DFT results

[r2SCAN] Zr6PtSn [Pm-3]: CIELAB lightness = 87, CIELAB a* = 3, CIE 1976 b* coordinate = 10, C* (CIELAB color) = 10
[r2SCAN] Mo2Ga3Al4 [C2/m]: CIELAB lightness = 75, CIELAB a* = 0.00, CIE 1976 b* coordinate = -3, C* (CIELAB color) = 3
[r²SCAN+rVV10] HgMnSe2 [R-3m]: CIELAB lightness = 72, CIELAB a* = 1, CIE 1976 b* coordinate = 1, C* (CIELAB color) = 1
[r2SCAN] Co4ZnGa11 [P2/m]: CIELAB lightness = 75, CIELAB a* = 0.00, CIE 1976 b* coordinate = -2, C* (CIELAB color) = 2
[r2SCAN] Ti2Ta3B6 [Cmmm]: CIELAB lightness = 77, CIELAB a* = 2, CIE 1976 b* coordinate = 3, C* (CIELAB color) = 3
[r2SCAN] ZrPd4Zn2Ga [P4/mmm]: CIELAB lightness = 72, CIELAB a* = -3, CIE 1976 b* coordinate = -4, C* (CIELAB color) = 5
[r2SCAN] MgTi2 [I4/mmm]: CIELAB lightness = 82, CIELAB a* = -1, CIE 1976 b* coordinate = -4, C* (CIELAB color) = 5
[r2SCAN] YRh2Ga [P4/mmm]: CIELAB lightness = 79, CIELAB a* = -6, CIE 1976 b* coordinate = 2, C* (CIELAB color) = 7
[r2SCAN] BaCuN [P42/mmc]: CIELAB lightness = 61, CIELAB a* = -1, CIE 1976 b* coordinate = 5, C* (CIELAB color) = 5
[r2SCAN] Ba2PdGa2 [C2/m]: CIELAB lightness = 77, CIELAB a* = 0.00, CIE 1976 b* coordinate = 8, C* (CIELAB color) = 8
[r²SCAN+rVV10] NiPtBi [P-3m1]: CIELAB lightness = 82, CIELAB a* = -1, CIE 1976 b* coordinate = 1, C* (CIELAB color) = 1
[r2SCAN] ZrPd4Pt [Cmmm]: CIELAB lightness = 80, CIELAB a* = -2, CIE 1976 b* coordinate = -2, C* (CIELAB color) = 2
[r2SCAN] Fe6CoRu [R-3m]: CIELAB lightness = 81, CIELAB a* = 0.00, CIE 1976 b* coordinate = 5, C* (CIELAB color) = 5
[r2SCAN] SrRhCu2 [R3m]: CIELAB lightness = 76, CIELAB a* = -2, CIE 1976 b* coordinate = -1, C* (CIELAB color) = 2
[r2SCAN] TiTaRh2 [P4/mmm]: CIELAB lightness = 79, CIELAB a* = 0.00, CIE 1976 b* coordinate = 3, C* (CIELAB color) = 3
[r2SCAN] MgRhPdAl [F-43m]: CIELAB lightness = 76, CIELAB a* = 4, CIE 1976 b* coordinate = 6, C* (CIELAB color) = 7
[r2SCAN] LaYCo4B4 [P4/mmm]: CIELAB lightness = 75, CIELAB a* = 0.00, CIE 1976 b* coordinate = 9, C* (CIELAB color) = 9
[r2SCAN] Ba3In4Sn4 [Immm]: CIELAB lightness = 79, CIELAB a* = 3, CIE 1976 b* coordinate = -4, C* (CIELAB color) = 5
[r2SCAN] Ti6RuZn5 [Cmmm]: CIELAB lightness = 80, CIELAB a* = -1, CIE 1976 b* coordinate = 5, C* (CIELAB color) = 5
[r2SCAN] covellite copper monosulfide [P63/mmc]: CIELAB lightness = 50, CIELAB a* = -5, CIE 1976 b* coordinate = -17, C* (CIELAB color) = 17
[r2SCAN] Re3Ge7 [Cmcm]: CIELAB lightness = 74, CIELAB a* = 1, CIE 1976 b* coordinate = -3, C* (CIELAB color) = 3
[r2SCAN] W5RuIr4 [P4/mmm]: CIELAB lightness = 80, CIELAB a* = 0.00, CIE 1976 b* coordinate = -3, C* (CIELAB color) = 3
[r2SCAN] La2NiPdSi4 [Amm2]: CIELAB lightness = 75, CIELAB a* = 2, CIE 1976 b* coordinate = 3, C* (CIELAB color) = 4
[r2SCAN] face-centered cubic zirconium: CIELAB lightness = 79, CIELAB a* = 2, CIE 1976 b* coordinate = 2, C* (CIELAB color) = 3